Calculated properties

Within rev-vdW-DF2, the band of the skeletal bend at N bonded to two C and Hf (mixed with the skeletal bend at Hf bonded to three N and two O; bend of OH bonded to Hf and Si; the 3rd highest in wavenumber of 3 such; one mode per cell) at the reacting site after the step O-H* + Hf(NEt2)4 → O-Hf(NEt2)3* + HNEt2 on α-cristobalite SiO2(101) surface with 4.9 single silanol groups per nm² (1.6 nm² cell) (remark: not checked against measurements; the product may have lower forms) is found to have an infrared intensity (per cell, field normal to the surface) of 2.4 km/mol. The band of the bend of OH bonded to three Zn (the lower in wavenumber of 2 such; one mode per cell) at the reacting site before the step O-H* + HfCl4 → O-HfCl3* + HCl on OH-terminated wurtzite ZnO(0001) (5.6 bridging OH nm⁻²) (1.1 nm² cell) was studied in DFT-PBEsol (remark: not checked against measurements; the slab has an unscreened polarization field; less sure, as it couples to atoms that were held), where its infrared intensity (per cell, field normal to the surface) equals 0.0 km/mol. Within rev-vdW-DF2, the band of the Ge-O stretch of O bonded to Ge and Mo (one mode per cell) at the reacting site after the step MoO2Cl2 → MoO2Cl* + Cl* on clean (100) face of germanium with p(2×2)-ordered buckled dimers (1.3 nm² cell) (remark: not checked against measurements; the product may have lower forms) is found to have an infrared intensity (per cell, field normal to the surface) of 4.4 km/mol. The band of the antisymmetric Mo-O stretch of O bonded to Ga and Mo (mixed with the Ga-O stretch of O bonded to Ga and Mo; one mode per cell) at the reacting site after the step O-H* + O-MoO2Cl* → (O)2MoO2* + HCl (earlier: MoO2Cl2 binds at O-H and loses Cl as HCl) on a-InGaZnO4 (6.9 OH/nm²) (1.2 nm² cell) was studied in r2SCAN+rVV10 (remark: not checked against measurements; one small patch, and a learned potential made the glass; the product may have lower forms), where its infrared intensity (per cell, field normal to the surface) equals 15 km/mol.